Simulation summary

When SiH(NMe2)3 adsorbed on amorphous SiO2 with 4.1 OH per nm² (coverage 0.69 per nm², intact) is calculated with RPBE-D3//r2SCAN+rVV10 (remark: the same calculation in r2SCAN+rVV10 missed its lab check; one small patch, and a learned potential made the glass; the surface is metastable, as it has a lower form), the Ead (negative values indicate attraction to the surface) is -1.24 eV.